Calculated properties

Within SevenNet-0 (machine-learned potential), cubic AlPt<sub>3</sub> ((110) plane strained biaxially by +1.6%, remaining dimensions unchanged) is found to have a strain energy per atom of 10.95 meV per atom and an average in-plane normal stress (+ tensile, − compressive) of 6.959 GPa.
TiSnCl<sub>6</sub> (space group Fm-3m, #225) was studied in r²SCAN, where its ρ equals 2.325 g cm⁻³, its ⟨d<sub>NN</sub>⟩ equals 2.404 Å, its a-axis length equals 10.27 Å and its avg. 1NN shell distance (Cl site) equals 2.349 Å.
Al<sub>5</sub>CoNi<sub>4</sub> (space group P4/mmm, #123) was studied in MS-PBEl (remark: doubtful), where its near-Fermi-level density of states (DOS, window half-width ≈ 0.2 eV) equals 0.422 states/eV per atom.
Pd<sub>2</sub>Ni<sub>2</sub>Pt<sub>4</sub>Li (space group Imm2, #44) was studied in HSE06, where its average volume per atom equals 14.2 Å3/atom.
Within PBEsol, PtRaCl<sub>6</sub> (space group R-3m, #166) (remark: doubtful) is found to have a hole effective mass (harmonic mean over directions) of 2.951 mₑ.
Cu<sub>4</sub>NiMn<sub>5</sub> (space group P3m1, #156) was studied in SevenNet-0 (machine-learned potential) (remark: not the ground state), where its E<sub>form</sub> equals 0.18 eV atom⁻¹.
Within HLE17, CuSr<sub>2</sub>P<sub>2</sub>O<sub>8</sub> (space group C2/m, #12) is found to have a net magnetic moment μ of 0.08 Bohr magnetons per atom.
Within MACE-MPA-0 (machine-learned potential), In2CO (space group R-3m) is found to have a wavenumber of the lowest-lying optical phonon at the Brillouin zone centre (negative if imaginary) of 36.33 cm-1.
Within TPSS, SnMgPSb (space group I2<sub>1</sub>2<sub>1</sub>2<sub>1</sub>, #24) is found to have an average electron effective mass of 0.08 mₑ.
TaHfBa<sub>2</sub>O<sub>6</sub> (space group P4/mmm, #123) (-1% isotropic strain within the (110) plane) was studied in LAK, where its near-Fermi-level density of states (DOS, window half-width ≈ 0.2 eV) equals 0.246 states/eV per atom.
Within r²SCAN, Be<sub>4</sub>Cd<sub>2</sub>Se<sub>3</sub>Te<sub>3</sub> (space group P3m1, #156) (+0.8% isotropic strain within the (0001) plane) is found to have a strain energy per atom of 0.910 meV per atom and an average in-plane normal stress (+ tensile, − compressive) of 0.851 GPa.
W<sub>3</sub>SiC (space group Cmcm, #63) was studied in PBEsol, where its incompressibility equals 285 GPa.
B2 RhGa (space group Pm-3m) was studied in LDA, where its stiffness matrix element C44 equals 83.83 GPa, its Voigt-Reuss-Hill Poisson ratio ν<sub>VRH</sub> equals 0.368, its longitudinal wave velocity of the polycrystalline aggregate equals 5.401 km/s, its polycrystalline transverse sound velocity equals 2.470 km/s and its θ<sub>D</sub> from the mean sound velocity equals 351.1 K.
Ga<sub>2</sub>In<sub>2</sub>SSe<sub>3</sub> (space group Pm, #6) (-1.2% isotropic strain within the (001) plane) was studied in HSE06+D3, where its average volume per atom equals 26.3 Å3/atom.
TiZrBi (space group P4/nmm) was studied in PBEsol (remark: doubtful: the cell is unstable against strain in DFT), where its stiffness matrix element C11 equals 81.27 GPa, its stiffness matrix element C12 equals 100.8 GPa, its stiffness matrix element C13 equals 78.50 GPa, its stiffness matrix element C33 equals 202.7 GPa and its stiffness matrix element C44 equals -67.05 GPa.
Zr<sub>6</sub>C (space group P-31m, #162) was studied in r²SCAN+SOC, where its average volume per atom equals 21.3 Å3/atom.